DFT results

a free-standing (100) film of 6 cation layers cut from polar orthorhombic (Pca21) HfO2, polar axis c, 1×2 cell, bare, doped with 1 Ca for Hf and 1 O vacancy per 51 Å² cell, dopants in the second cation layer | one-shot HSE06 on r2SCAN+rVV10 orbitals and geometries (remark: the same calculation in r2SCAN+rVV10 missed its lab check; includes a move of the O vacancy to the surface; the doped film is only metastable with the dopants in the middle; includes a rearrangement of a face with the dopants in the middle) | E(Ca at site) − E(Ca at mid-film), negative if favorable: -0.630 eV per Ca